B on Ga's site next to Fe on Ga's site in wurtzite GaN in P63mc (charge 0, C1 symmetry, local vibrational mode: the 5th highest of 7, in a phonon gap) was studied in r2SCAN (remark: its lab check passed, but had no case like this), where its harmonic vibrational frequency shift on substituting ¹⁰B for the defect's ¹¹B equals 4.3 cm^-1.
Within LAK ΔSCF on r2SCAN geometries, an In atom (with a share of the trapped electrons; neighbours O at 2.12, 2.14, 2.14 and 2.25 Å; nearest metal In at 3.18 Å; 2.01 Å from the defect) at an O vacancy (charge 0; the missing O was bonded to 3 In; nearest metals In at 1.9 Å, In at 2.0 Å, In at 2.6 Å, Ga at 2.7 Å and Ga at 3.2 Å) in amorphous In-Ga-Zn-O (In:Ga:Zn = 2:1:3) (remark: not checked against measurements; a learned potential made the glass) is found to have an In 3d core-level binding energy shift relative to the In average in the defect-free film of -0.64 eV.
The boron–vacancy complex (B_Ga–V_As) in GaAs (spin state with total moment 0 μB for defect charge +3 and 1 μB for defect charge +2) was studied in HISS (remark: one charge is never the lowest (negative U); such values missed their lab check), where its vertical emission energy for radiative capture of an electron by the defect in charge state +3 equals 1.01 eV, its E_abs for electron photoemission to the conduction band from q = +2 (vertical) equals 1.61 eV, its photon energy of vertical emission on hole capture at charge +2, if radiative equals 0.11 eV and its vertical optical ionization energy, hole to the valence band, initial charge state +3 equals 0.71 eV.
The gallium–nickel complex (Ga_Si–Ni_i) in Si (net charge 0, electron spin 1/2, roughly Cs local symmetry) was studied in HSE06, where its N↑ − N↓ summed over all Ga atoms equals 0.10 electrons, its N↑ − N↓ summed over all Ni atoms equals 0.47 electrons and its N↑ − N↓ summed over all Si atoms equals 0.43 electrons.
Within RPBE on r2SCAN geometries, a substitutional silver atom (Ag_Al) in cubic Al in Fm-3m (remark: not checked against measurements) is found to have a dissolution energy of Ag, referenced to bulk Ag of 0.05 eV.
Within r2SCAN, Br diffusion along the coincidence interface of Rh(111) with Al-terminated α-Al2O3(0001) (near-coincidence 3:1 cell, rotated through 30°, Al2O3 layer under -2.2% and -2.2% in-plane strain) (remark: this method missed its lab check; an idealized interface; the cell's two interfaces act on each other across the thin layer) is found to have an activation energy for diffusion along [-101] (including any defect formation energy) of 2.11 eV, an activation energy for diffusion along [1-21] (including any defect formation energy) of 2.11 eV, an activation energy in the easiest direction minus the bulk value of -0.78 eV and a ΔQ + E_seg for the direction of lowest activation energy, with ΔQ = Qgb − Q_bulk of -2.44 eV.
Within r2SCAN on r2SCAN+rVV10 geometries, an isolated slab of 10 cation layers cut parallel to the (010) plane of β-Ga2O3 (space group C2/m) (2 adsorbed H2O per face per 69 Å² surface unit cell, indices based on a 12.2 × 3.0 × 5.8 Å unit cell) (remark: not checked against measurements; sensitive to the arrangement of H) is found to have a magnitude of the vacuum potential step across the slab of 1.25 eV.
Within LDA + Landauer transport, Mn at the Σ3 (112)[1-10] symmetric tilt grain boundary in fcc Cu (substituting for Cu, 1.6 solute atoms per nm²) (remark: the same calculation in r2SCAN missed its lab check on pure metals' clean boundaries; the functionals differ widely on the added resistance; what a magnetic solute adds depends strongly on the functional; may not be converged) is found to have a RA_↑ of 0.215 fΩ m² and an AR_↓ of 0.534 fΩ m².
An O atom (bonded to 1 In, 1 Ga and 2 Zn; 3.34 Å from the defect) at interstitial H (charge +1; as a hydroxyl; nearest metals In at 2.5 Å, Zn at 2.5 Å, Zn at 2.5 Å, Ga at 2.8 Å and Zn at 3.1 Å) in amorphous-phase InGaZnO4 was studied in HSE06 on r2SCAN geometries (remark: such values missed their lab check; a learned potential made the glass), where its oxygen-17 quadrupolar coupling C_Q equals 2.92 MHz.
the aqueous conversion of [Ge(C6H5O)(OH)3(H2O)] (trigonal bipyramidal, singlet, ligand bound by 1 phenolic O) to [Ge(C6H5O)(OH)3] (tetrahedral, singlet, ligand bound by 1 phenolic O) (balanced by liquid water; ligand, in any protonation state: phenolate) was studied in ωB97M-V/SMD//B3LYP-D4 with 12 explicit outer waters and a learned potential's vibrations (remark: not checked against measurements; unsure by about 10 kJ/mol), where its ΔG°(25 °C) equals 7.0 kJ/mol.
Within RPBE//rev-vdW-DF2, the decomposition of chemisorbed or physisorbed AlClF2 to surface-bound AlF2 and Cl on Al/Ru-terminated RuAl(110) (remark: this method puts whole depositions too far uphill) is found to have a ΔEr (each adsorbed species calculated separately) of 0.08 eV.
Within r2SCAN+rVV10//rev-vdW-DF2, the reaction Zr(cyclo[C(CH2)CHCHCHCH])(MeCp)* → Zr(MeCp)* + cyclo[C(CH2)CHCHCHCH]* on Si-terminated ZrSi2(021) (axes c < a < b) (remark: this method puts whole depositions too far uphill) is found to have a ΔEr (each adsorbed species calculated separately) of -0.42 eV.